Computed values

HSE06+rVV10 on r2SCAN+rVV10 geometries predicts that one Ir atom on free-standing pristine monolayer 1H-MoSe2 (remark: the same calculation in r2SCAN+rVV10 missed its lab check) has an E_ads at the most favorable site, referenced to the isolated atom, positive for binding of 2.86 eV and a saddle-point energy for passing through, measured from the free-atom limit of -2.04 eV.
RPBE//r2SCAN+rVV10 gives the reaction Al(OCH3)* + CH3OH(g) → Al(OCH3)2* + H* (on O) at a top Al atom (originally bonded to 3 O) on bare α-Al2O3(0001) (1.37 nm² cell) (remark: not checked against measurements) a ΔE_uptake of the ligand of -1.58 eV.